ordered Ba2CaSn0.5Ge0.5Te4 (C2/m, No. 12) by HSE06 -> Ba2CaSnTe4–Ba2CaGeTe4 mixing energy (P2/m endmembers as reference) 2.406 meV atom⁻¹